## Cu7PtIn (space group Imm2, No. 44)
r²SCAN results
density: 10.71 g/cc
average nearest-neighbor distance ⟨dNN⟩: 2.549 Å
unit-cell edge length a: 3.743 Å
length of lattice vector b: 7.902 Å
unit cell dimension c: 7.912 Å
⟨dNN⟩ (Pt site, 12-fold coordination): 2.644 Å

## Ba3SiO (space group Pm-3m, No. 221)
r²SCAN results
density: 4.911 g/cc
average nearest-neighbor distance ⟨dNN⟩: 2.903 Å
unit-cell edge length a: 5.363 Å
⟨dNN⟩ (Ba site, 2-fold coordination): 2.681 Å

## Re3S4Se2 (space group P3m1, No. 156)
r²SCAN+D3(BJ) results
density: 8.005 g/cc
average nearest-neighbor distance ⟨dNN⟩: 2.428 Å
unit-cell edge length a: 3.283 Å
unit cell dimension c: 18.77 Å
⟨dNN⟩ (Re site, 6-fold coordination): 2.429 Å

## Sn2HfSSe5 (space group P3m1)
r²SCAN+rVV10 results
density: 6.089 g/cc
average nearest-neighbor distance ⟨dNN⟩: 2.668 Å
unit-cell edge length a: 3.778 Å
unit cell dimension c: 18.59 Å
⟨dNN⟩ (Hf site, 6-fold coordination): 2.625 Å

## Pb5HgSe3Te3 (space group P3m1, No. 156)
HSE results
density: 8.249 g/cc
average nearest-neighbor distance ⟨dNN⟩: 3.036 Å
unit-cell edge length a: 4.447 Å
unit cell dimension c: 21.81 Å
⟨dNN⟩ (Hg site, 6-fold coordination): 3.030 Å

## Ag3VSe4 (space group Imm2, No. 44)
GGA-PBEsol results
density: 5.896 g/cc
average nearest-neighbor distance ⟨dNN⟩: 2.447 Å
unit-cell edge length a: 7.579 Å
length of lattice vector b: 8.747 Å
unit cell dimension c: 11.73 Å

## Mn2Pd4InBi (space group R-3m, No. 166)
r²SCAN results
density: 10.46 g/cc
average nearest-neighbor distance ⟨dNN⟩: 2.727 Å
unit-cell edge length a: 4.568 Å
unit cell dimension c: 22.65 Å
⟨dNN⟩ (Bi site, 8-fold coordination): 2.856 Å

## LuNiF5 (space group C2/c, No. 15)
r²SCAN results
density: 5.638 g/cc
average nearest-neighbor distance ⟨dNN⟩: 2.004 Å
unit-cell edge length a: 8.854 Å
length of lattice vector b: 6.494 Å
unit cell dimension c: 7.391 Å
lattice angle β of the conventional cell: 114.4 degrees

## BaPb6 (space group Cmcm, No. 63)
r²SCAN results
density: 8.781 g/cc
average nearest-neighbor distance ⟨dNN⟩: 3.209 Å
unit-cell edge length a: 5.157 Å
length of lattice vector b: 16.65 Å
unit cell dimension c: 12.16 Å
⟨dNN⟩ (Pb site, 4-fold coordination): 3.205 Å

## Mg2Zn3Se3Te2 (space group R3m, No. 160)
r²SCAN results
density: 4.606 g/cc
average nearest-neighbor distance ⟨dNN⟩: 2.552 Å
unit-cell edge length a: 4.213 Å
unit cell dimension c: 51.86 Å
⟨dNN⟩ (Mg site, 4-fold coordination): 2.619 Å

## WPtS4 (space group P-3m1, No. 164)
r²SCAN+rVV10 results
density: 7.462 g/cc
average nearest-neighbor distance ⟨dNN⟩: 2.404 Å
unit-cell edge length a: 3.406 Å
unit cell dimension c: 11.23 Å
⟨dNN⟩ (W site, 6-fold coordination): 2.443 Å

## CdZn5S4Te2 (space group R3, No. 146)
GGA-PBEsol results
density: 4.981 g/cc
average nearest-neighbor distance ⟨dNN⟩: 2.387 Å
unit-cell edge length a: 6.935 Å
unit cell dimension c: 19.76 Å
⟨dNN⟩ (Cd site, 4-fold coordination): 2.570 Å